Q: What does GFN1-xTB (tight binding) give for AlB4N5 (R3m) (+1% biaxial strain in the (10-10) plane)?
A: The CBM effective mass is 2.87 m₀.

Q: What does GGA-PBE give for chalcostibite copper antimony disulfide (Pnma, no. 62) (+1.6% biaxial strain parallel to (001))?
A: The CBM effective mass is 0.42 m₀.

Q: What does GGA-PBEsol give for Ti₂ZrBa₃O₉ (P4/mmm, no. 123) (-3.6% biaxial strain parallel to (001))?
A: The CBM effective mass is 0.58 m₀.

Task: estimate the mBJ result for Pb2TiSnO6 (P4/mmm).
Answer: CBM effective mass 0.36 m₀

Task: estimate the GGA-PBE result for ordered AlP₀.₆₂₅As₀.₃₇₅ (Pm, no. 6) (constrained to the Ga₈P₅As₃ lattice) (remark: doubtful).
Answer: CBM effective mass 0.32 m₀

Q: What does GGA-PBE give for Al₂ScYO₆ (P3̄m1, no. 164) (+0.5% biaxial strain parallel to (101̄0))?
A: The CBM effective mass is 0.42 m₀.

Task: estimate the r²SCAN result for monoclinic nickel diphosphide (C2/c, no. 15).
Answer: CBM effective mass 0.19 m₀

Q: What does GGA-PBEsol give for SnGeSi2O8 (P2/m) (+1.5% biaxial strain in the (001) plane)?
A: The CBM effective mass is 0.28 m₀.

Q: What does r²SCAN give for Na3V6N11 (P4bm)?
A: The CBM effective mass is 1.57 m₀.

Task: estimate the r²SCAN result for TaLi₃Se₂Te₂ (F4̄3m, no. 216) (remark: doubtful).
Answer: CBM effective mass 1.62 m₀

Q: What does GGA-PBE give for ordered Sr₀.₅Ca₀.₅Mo₀.₅W₀.₅O₄ (I4̄, no. 82) (+2% biaxial strain parallel to (001)) (remark: doubtful)?
A: The CBM effective mass is 3.04 m₀.

Task: estimate the r2SCAN+D3(BJ) result for orthorhombic silicon diselenide (Ibam, no. 72).
Answer: CBM effective mass 0.67 m₀